Ru(C$_6$H$_6$) + PH$_3$ → RuH(C$_6$H$_6$)(PH$_2$) (gas phase, oxidative addition) by ωB97X-V -> Hirshfeld charge q_Ru in reactant 1 0.20 e
gas-phase oxygen atom transfer reaction Ru(CH$_2$CHCHCH$_2$)(CO)$_2$ + N$_2$O → RuO(CH$_2$CHCHCH$_2$)(CO)$_2$ + N$_2$ by ωB97X-D3(BJ) -> Hirshfeld charge q_Ru in reactant 1 0.31 e, second reactant's reacting N–O bond length 1.18 angstrom, N–O Mayer bond order in the second reactant (reacting bond) 1.74, partial atomic charge (Hirshfeld) on the reacting nitrogen of the second reactant 0.22 e